DFT results

Compound	System	Functional	Remark	Result
a free-standing (100) film of 2 cation layers cut from cubic (Fm-3m) HfO2	bare, held to its symmetry	r2SCAN+rVV10	not checked against measurements; keeps its phase only while its symmetry is held	effective coordination number in cation layer 1 (counted from the surface, mean of both faces) 5.9
slab model of the tetragonal ZrO$_{2}$ (100) surface (P42/nmc, free-standing, 8 cation layers)	indexed on a 3.6 × 3.6 × 5.2 Å cell, at +1.5% biaxial strain, bare	r2SCAN+rVV10	not checked against measurements; it may have no barrier to the lower form; only metastable	effective coordination number in cation layer 1 (counted from the surface, mean of both faces) 5.2; effective coordination number in cation layer 2 (counted from the surface, mean of both faces) 6.2; effective coordination number in cation layer 3 (counted from the surface, mean of both faces) 6.65; effective coordination number in cation layer 4 (counted from the surface, mean of both faces) 6.3
(210) slab in vacuum with 5 cation layers cleaved from bulk rock-salt MgO (space group Fm-3m)	bare	r2SCAN+rVV10	not checked against measurements	effective coordination number in cation layer 1 (counted from the surface, mean of both faces) 3.8; effective coordination number in cation layer 2 (counted from the surface, mean of both faces) 4.9; effective coordination number in cation layer 3 (counted from the surface, mean of both faces) 5.9
slab model of the tetragonal Hf$_{0.5}$Zr$_{0.5}$O$_{2}$ (112) surface (P42/nmc, free-standing, 8 cation layers)	indexed on a 3.6 × 3.6 × 5.2 Å cell, Hf and Zr in alternate planes, with 3 × (O added as a peroxide) on each face per 37 Å² cell	r2SCAN+rVV10	not checked against measurements; it may have no barrier to the lower form; only metastable	effective coordination number in cation layer 1 (counted from the face with the higher vacuum level) 7.1; effective coordination number in cation layer 2 (counted from the face with the higher vacuum level) 6.5; effective coordination number in cation layer 3 (counted from the face with the higher vacuum level) 7.3; effective coordination number in cation layer 4 (counted from the face with the higher vacuum level) 6.4; effective coordination number in cation layer 5 (counted from the face with the higher vacuum level) 6.4; effective coordination number in cation layer 6 (counted from the face with the higher vacuum level) 7.3
a free-standing (10-10) film of 4 cation layers cut from hexagonal (P-3m1) La2O3	indexed on a 3.9 × 3.9 × 6.1 Å cell, bare	r2SCAN+rVV10	not checked against measurements; it may have no barrier to the lower form; only metastable	effective coordination number in cation layer 1 (counted from the face with the higher vacuum level) 4.6; effective coordination number in cation layer 2 (counted from the face with the higher vacuum level) 5.8; effective coordination number in cation layer 3 (counted from the face with the higher vacuum level) 5.8; effective coordination number in cation layer 4 (counted from the face with the higher vacuum level) 4.6
anatase TiO$_{2}$ (112) (bulk I41/amd, free-standing slab, 6 cation layers)	with 3 HF taken up on each face per 29 Å² cell	r2SCAN+rVV10	not checked against measurements	effective coordination number in cation layer 1 (counted from the surface, mean of both faces) 5.7; effective coordination number in cation layer 2 (counted from the surface, mean of both faces) 5.9; effective coordination number in cation layer 3 (counted from the surface, mean of both faces) 6.0
freestanding (0001)-oriented film of wurtzite GaN (P63mc, 7 cation layers thick)	bare	r2SCAN+rVV10	not checked against measurements	effective coordination number in cation layer 1 (counted from the polarization's positive face) 3.0; effective coordination number in cation layer 2 (counted from the polarization's positive face) 4.0; effective coordination number in cation layer 3 (counted from the polarization's positive face) 4.0; effective coordination number in cation layer 4 (counted from the polarization's positive face) 4.0; effective coordination number in cation layer 5 (counted from the polarization's positive face) 4.0; effective coordination number in cation layer 6 (counted from the polarization's positive face) 4.0
a free-standing (11-20) film of 3 cation layers cut from α (corundum, R-3c) Al2O3	indexed on a 4.8 × 4.8 × 13.0 Å cell, bare	r2SCAN+rVV10	not checked against measurements; it may have no barrier to the lower form; only metastable	effective coordination number in cation layer 1 (counted from the surface, mean of both faces) 4.5; effective coordination number in cation layer 2 (counted from the surface, mean of both faces) 5.6
freestanding (0001)-oriented film of wurtzite ZnO (P63mc, 6 cation layers thick)	bare, faces named by its polarization as cut	r2SCAN+rVV10	not checked against measurements; the film left that phase as it relaxed, and what it became depends on the search	effective coordination number in cation layer 1 (counted from the polarization's positive face) 3.1; effective coordination number in cation layer 2 (counted from the polarization's positive face) 3.2; effective coordination number in cation layer 3 (counted from the polarization's positive face) 3.2; effective coordination number in cation layer 4 (counted from the polarization's positive face) 3.2; effective coordination number in cation layer 5 (counted from the polarization's positive face) 3.2; effective coordination number in cation layer 6 (counted from the polarization's positive face) 3.1
freestanding (110)-oriented rutile GeO$_{2}$ (P42/mnm) film 4 cation layers thick	in-plane lattice relaxed, with areas as cut, bare	r2SCAN+rVV10	not checked against measurements	effective coordination number in cation layer 1 (counted from the surface, mean of both faces) 5.2; effective coordination number in cation layer 2 (counted from the surface, mean of both faces) 5.9